Computed values

compound	symmetry	functional	volume [Å3/atom]
Sc$_{3}$CrO$_{6}$	R$\bar{3}$	r2SCAN+U	11.4